When P42/nmc tetragonal Hf$_{0.5}$Zr$_{0.5}$O$_2$, Y on 12.5% of cation sites, compensating O vacancies on 3.12% of O sites (clamped to the polar phase's (001) plane at +2% biaxial strain, in its own lowest orientation, one quasi-random Hf14Zr14Y4O62 cell) is calculated with r2SCAN+rVV10 (remark: the tetragonal cell is distorted, and is tetragonal only on average), the mean in-plane stress (tensile positive) is 7.7 GPa.